Computed values

Within r2SCAN, Cu at the Σ3 (111) symmetric tilt boundary about [1-10] in bcc W (interstitial occupancy, solute areal density of 2.87×10¹⁴ cm⁻²) is found to have a shortest Cu-W contact of 2.33 angstrom, a copper solute charge by Bader partitioning of -0.58 e and a GB expansion along the plane normal, referenced to the clean GB of 0.31 angstrom. Within HSE06, Sc on Hf's site next to Si on Hf's site in HfO2 (Pca21) (in its lowest form at each charge) (remark: the supercell may bias an open shell's anisotropy; not checked against measurements) is found to have a Fermi level above EV at which the stable charge state changes between -1 and -2, for a hydrostatic volume change of -1.5% of 5.183 eV, a Fermi level above EV at which the stable charge state changes between -1 and -2, for a hydrostatic volume change of +1.5% of 4.904 eV, a defect level E(-1/-2) − Ev, (001) biaxial strain of -2% of 5.419 eV, a defect level E(-1/-2) − Ev, (001) biaxial strain of +2% of 4.826 eV, a thermodynamic transition level ε(-1/-2) relative to the valence band maximum, uniaxial stress along [100] giving -1% strain of 5.037 eV and a thermodynamic transition level ε(-1/-2) relative to the valence band maximum, uniaxial stress along [100] giving +1% strain of 5.016 eV.